DFT results

cubic Br6Fr2Mo (Fm-3m) by r²SCAN+U+rVV10 -> mean electron effective mass 4.80 m_e
FrAlF4·2H2O (C2/c) by DFT-r2SCAN -> mean electron effective mass 0.47 m_e
monoclinic BrF7Rb2 (C2/c) by DFT-r2SCAN -> mean electron effective mass 8.70 m_e
Cs2MgPu2Se6 (C2/m) by r²SCAN+rVV10 -> mean electron effective mass 14.00 m_e
monoclinic MnO8P2V (P2_1/m) by r²SCAN+U -> mean electron effective mass 5.90 m_e
hexagonal GaNd3NiSe7 (P6_3) by DFT-r2SCAN -> mean electron effective mass 5.60 m_e
Nb3PoBr7 (P3m1) by r²SCAN+rVV10 -> mean electron effective mass 2.90 m_e
orthorhombic ISbZn (Cmcm) by r²SCAN+rVV10 -> mean electron effective mass 0.22 m_e